The band of the O-H stretch of weakly hydrogen-bonded OH bonded to Si (one mode per cell) at the reacting site before the step O-SiMe3* + GaMe3 → O-GaMe2* + SiMe4 (earlier: SiMe3(NMe2) binds at O-H and loses NMe2 as HNMe2) on α-cristobalite SiO2(101) with 4.9 single silanols per nm² (1.6 nm² cell) was studied in r²SCAN+rVV10, where its mean length of the stretching bonds equals 0.964 Å, its Cartesian force constant between the bond's two atoms (along the bond) equals 48.9 eV/Å² and its hydrogen-bond length from H to O equals 2.42 Å.
Within one-shot HSE06 on r²SCAN+rVV10 orbitals and geometries, a substrate-free HfO2 film 8 cation layers thick, cut parallel to the (100) plane of the tetragonal P42/nmc crystal (Miller indices refer to a 3.6 × 3.6 × 5.2 Å cell, 2×1 supercell, clean surfaces) (remark: this method missed its lab check; it may have no barrier to the lower form; only metastable; the k-mesh can miss a band edge) is found to have an ionisation energy (from the bulk band edge, face with the higher vacuum level) of 9.45 eV and an ionisation energy (from the bulk band edge, face with the lower vacuum level) of 7.85 eV.